First-principles data

Ni4NbTaZr2Ge8 (I4mm) by optB88-vdW (remark: doubtful: it includes the strain energy of another functional's geometry) → energy of mixing from ZrNbNi2Ge4 and ZrTaNi2Ge4 in the P4mm structure 0.163 meV/atom